Simulation summary

| compound | symmetry | system | method | remark | result |
|---|---|---|---|---|---|
| I4/mmm Pt2Si(112) with one adsorbed H atom per cell | - | surface cell area 137 Å² | LAK + Boltzmann transport | the same calculation in r2SCAN missed its lab check on pure metals | surface diffuseness 1 − p (0 = fully specular) 0.851; resistivity size-effect coefficient per surface, Δρ × t, thick-film limit, average over current directions 25.51 μΩ cm nm; surface-scattering contribution to the resistivity–thickness product per surface, thick-film limit, current along [11-1] 22.00 μΩ cm nm; surface-scattering contribution to the resistivity–thickness product per surface, thick-film limit, current along [1-10] 28.99 μΩ cm nm; per-defect diffuse scattering cross section 6.9 Å²; defect-induced increase in the resistivity-thickness product, scaled to a defect density of 1 nm⁻² 2.08 μΩ cm nm |
| alpha-quartz SiO2 | P3_221, trigonal | S(O)-Na(i), charge -1, atom: Na with 7 O at 2.29 to 2.96 Å, 1 S at 2.54 Å and 2 Si at 2.94 to 2.96 Å, part of the defect | r2SCAN | - | Na Bader charge q (ground state) 0.87 e |
| rearranged form of fluorinated rutile TiO2(110), with terminal F and bridging F, after replacing 1.7 O per nm² by 2 F each | - | removal of one surface atom as TiF4(g), surface unit cell of 1.15 nm² | RPBE//r2SCAN+rVV10 | not checked against measurements; a rebuilt layer, which a real surface needn't reach; an upper bound; sensitive to the slab's thickness | lowest-energy removal cost among the sites examined, any ligands taken off the surface 0.34 eV |
| interstitial H near the interface of SiO2 on Si0.75Ge0.25(001) strained to Si | - | Si0.75Ge0.25 side of interface 2, 3.9 Å in, coordinated by 2 Si when charged +1 and by 1 Si when charged -1 | HSE06 | one site in one model; this method missed its lab check; includes rebonding | mass-weighted structural difference between the equilibrium geometries in charge states +1 and -1 5.7 amu^½ Å |
| (0001) face of beta-Si3N4 carrying 6.0 NH2 sites and 6.0 NH sites per nm² | - | band of the symmetric C-H stretch of CH3 bonded to N (4 modes per cell) at the reacting site after the step N-H* + Hf(NMe2)4 → N-Hf(NMe2)3* + HNMe2, 1.5 nm² supercell | r2SCAN+rVV10 | the product may have lower forms | mean length of the bonds involved in the stretch 1.104 Å; Cartesian force constant of the bonded pair projected onto the bond axis 26.6 eV/Å² |
| Ta at the bcc Mo Σ9 (221)[1-10] symmetric tilt GB | - | Mo-site substitution, d = 3.2 Å from the GB plane, GB area per solute 0.89 nm² | r2SCAN | this method missed its lab check | energy of the segregated solute minus that of the solute on a substitutional site in bulk Mo 0.04 eV |
| amorphous InGaZnO4 | - | O atom (neighbours Ga at 1.88 Å (which has 5 O), Zn at 2.10 Å (5 O), In at 2.14 Å (5 O), In at 2.35 Å (5 O); 2.62 Å from the defect) at an O vacancy (charge 0; the missing O was bonded to 3 In and 1 Zn; nearest metals Zn at 1.6 Å, In at 2.0 Å, In at 2.3 Å, In at 2.5 Å and Zn at 3.0 Å) | HSE06 ΔSCF on r2SCAN geometries | not checked against measurements; a learned potential made the glass | O 1s core-level binding energy shift relative to the O average in the defect-free film -0.06 eV |
| Si on Ga's site with added H near the interface of amorphous SiO2 on amorphous InGaZnO4 | - | 2.5 Å into the amorphous InGaZnO4 from interface 1 | HSE06 | one site in one model; not checked against measurements | H binding energy with EF at the valence band edge of a-InGaZnO4 (free-atom reference, positive = bound) 5.15 eV; energy gain on capture of a free H atom (positive if bound), Fermi level at the centre of the a-InGaZnO4 gap 3.84 eV; Eb(H) at EF = EC of a-InGaZnO4 (vs. free H atom, Eb > 0 means bound) 2.52 eV |
| interfacial Ge dangling bond (Si₂Ge back-bonds) at SiO2 on unstrained Si0.5Ge0.5(001) | - | 1.4 Å into the Si0.5Ge0.5 from interface 1, total charge 0, reaction: Ge-H → bare Ge + H in a nearby bond | RPBE + transition-state theory with a kT/h prefactor | one path at one site in one model; the same calculation in HSE06 missed its lab check | log10 of the ZPE-corrected forward rate constant in s⁻¹ at 125 °C -10.3; log10 of the ZPE-corrected forward rate constant in s⁻¹ at 400 °C -0.6; common logarithm of the zero-point-corrected back-reaction rate in s⁻¹ at 125 °C 8.3; common logarithm of the zero-point-corrected back-reaction rate in s⁻¹ at 400 °C 10.4 |
| Si2N2O in the amorphous state | - | one Ne atom, most stable location in one simulation box, center-to-nearest-atom distance in undisturbed glass: 2.74 Å, shortest contact: Ne···O 2.76 Å | r2SCAN on r2SCAN+rVV10 geometries | not checked against measurements; a learned potential made the glass | dissolution energy (referenced to the free gas, negative if favorable) -0.01 eV |
| Sc-doped polar orthorhombic Hf0.5Zr0.5O2 (Pca2₁) with Sc on 12.5% of cation sites and charge-compensating vacancies on 3.12% of O sites | - | zero stress, single Hf14Zr14Sc4O62 SQS, single domain, axis 1 ∥ long axis, axis 3 ∥ P (fluorite reference) | PBEsol | not checked against measurements | e31 piezoelectric coefficient 0.85 C/m²; e32 piezoelectric coefficient -1.30 C/m²; e15 piezoelectric coefficient 0.08 C/m²; e24 piezoelectric coefficient 0.85 C/m² |
| rhombohedral ScCl (scandium chloride) | R-3m, rhombohedral | - | RPBE//rev-vdW-DF2 | not checked against measurements; open d shells are described poorly without a U | heat of formation -1.37 eV per atom |